DFT results

| crystal | symmetry | method | result |
|---|---|---|---|
| rhombohedral CaHgAl4Ge2 | R-3m, rhombohedral | PET-OMat-S (machine-learned potential) | arithmetic mean of the Voigt and Reuss shear moduli 22.67 GPa; VRH-averaged elastic modulus E 59.53 GPa; elastic constant C11 87.70 GPa; elastic constant C12 37.36 GPa; elastic constant C13 39.77 GPa; elastic constant C33 70.45 GPa |
| orthorhombic AlNb2Mo | Immm, orthorhombic | DFT-PBEsol | bulk modulus K 180 GPa |